Computed values

We ran one-shot HSE06 on r2SCAN+rVV10 orbitals and geometries on a polar o-phase (Pca21) HfO2 (001) film with 6 layers of metal ions and vacuum on both sides (polar axis ∥ c, per 1×2 cell (52 Å²): 2 adsorbed OH⁻ (+P face), 2 adsorbed H⁺ (−P face), 1 Si_Hf (outermost cation layer, −P face)) (remark: the same calculation in r2SCAN+rVV10 missed its lab check; includes a lasting rearrangement of the host) and found that its ΔE_seg of Si from the film centre (favourable if < 0) is -2.426 eV per Si.